Simulation summary

## BaNiSi (Cmce), (001) surface, 7.5 Å film
HSE results
remark: doubtful: this k-mesh is coarse for a metal
WF: 3.92 eV

## Mg3PdZn (C2/m, no. 12)
MS-B86bl results
remark: doubtful: it includes the strain energy of another functional's geometry
E_form: -0.34 eV atom⁻¹

## Rb2KCu3As2 (R-3m), neutral K-on-Rb antisite, 32-atom cell
HSE results
computed largest energy gap near the Fermi level: 2.066 eV
computed ε(lowest unoccupied) − ε(highest occupied): 2.066 eV

## NiMo3Al2B4 (Cm)
SevenNet-l3i5 (machine-learned potential) results
polycrystalline shear modulus in the Voigt-Reuss-Hill approximation: 92.61 GPa
VRH-averaged elastic modulus E: 245.2 GPa
Γ-point frequency of the computational cell's topmost phonon branch: 758.9 cm-1
E_mix (ref. Ni2AlB2 and Mo2AlB2, both Cmmm): 10.18 meV/atom
ν_H: 0.324
polycrystalline longitudinal elastic wave velocity v_l: 7.226 km/s

## half-Heusler TiPtGe (F-43m, no. 216), substitutional Na impurity at the Ge site, 1 in 8
GGA-PBEsol results
max. atomic spin moment m_s: 0.240 μ_B

## Al3GaSe2S2 (Cm, no. 8)
SCAN+rVV10 results
electron band mass: 0.55 m_0

## ZrAgAl (I4mm, no. 107)
optPBE-vdW results
computed bandgap energy: 0.00 eV

## Mg4LaY (F-43m, no. 216)
GGA-PBEsol results
mean density of states in a window of roughly ±0.4 eV centred on E_F: 1.051 states/eV per atom

## Fe2Pt2Ni5 (C2/m), (100) surface, 12.0 Å film
GGA-PBEsol results
mean density of states in a window of roughly ±0.2 eV centred on E_F: 1.141 states/eV per atom
spin polarization near the Fermi level: -68.77 %
max. atomic spin moment m_s: 2.801 μ_B

## Ta2WMo2S10 (Cm, no. 8), 2D sheet, 2 layers
r²SCAN+D3(BJ) results
average distance from each atom to its closest neighbor: 2.414 angstrom
z_max − z_min of the atomic positions: 9.186 angstrom
mean interlayer distance: 6.056 angstrom

## Hf2IrAl3 (R-3m, no. 166), neutral Hf on the Al site, 24-atom cell
r²SCAN results
mean density of states in a window of roughly ±0.4 eV centred on E_F: 0.647 states/eV per atom

## rubidium tetrachlorochromate(II) (I4/mmm, no. 139), (1 0 0) surface, 12.4 Å film
TM results
WF: 3.35 eV

## YPdGa2 (Cmcm, no. 63), (0 1 0) surface, 5.0 Å film
HSE results
WF: 3.43 eV

## ZrPtPd2 (P4/mmm, no. 123), neutral Pd on the Zr site, 32-atom cell, from the pure elements
r²SCAN results
E_f: 2.82 eV

## Ga5AlP4As2 (Cm), (010) surface, 5.8 Å film
HSE results
computed bandgap energy: 1.07 eV

## BaAg2Al2 (P4/nmm)
GGA-PBEsol results
C33: 66.36 GPa
C44: 19.52 GPa
ν_H: 0.384
polycrystalline longitudinal elastic wave velocity v_l: 3.628 km/s
transverse sound velocity v_t of the polycrystalline aggregate: 1.577 km/s
Debye temperature from elastic wave velocities: 186.9 K

## BaAg3In (I4mm, no. 107), (1 0 0) surface, 10.0 Å film
r²SCAN results
WF: 3.36 eV

## Cs2MoOCl5 (I4mm, no. 107)
GGA-PBEsol results
average volume per atom: 29.1 A^3/atom

## Ba3Zn4Si4 (Immm, no. 71), neutral native Zn interstitial, 33-atom cell, from the pure elements
HSE results
remark: doubtful: it includes the strain energy of another functional's geometry
E_f: 1.30 eV

## In4NP3 (R3m, no. 160), substitutional Pb impurity at the In site (site 6 of 8), 4.17% Pb
GGA-PBEsol results
computed ε(lowest unoccupied) − ε(highest occupied): 0.000 eV

## niobium monosulfide (P-3m1, no. 164), substitutional B impurity at the S site, 1 in 18
r²SCAN results
lattice parameter along the a axis: 3.289 angstrom
c-axis length: 6.600 angstrom
average bond length at the dopant site (6 nearest neighbors): 2.392 angstrom
per-atom volume change ΔV/V_0: -0.951 %

## K3LaBr6 (R-3, no. 148), (11-20) surface, 12.4 Å film
GGA-PBEsol results
surface energy γ: 0.21 J/m^2

## SrPt2InSb (P2_1/m, no. 11), (1 0 0) surface, 9.4 Å film
HSE12s+SOC results
computed bandgap energy: 0.00 eV

## Sn3Ge5Si4 (Cm, no. 8), substitutional Sb impurity at the Sn site (next to 3 Ge and 1 Sn), 1 in 9
AM05 results
remark: doubtful: it includes the strain energy of another functional's geometry
energy of substitution: 0.29 eV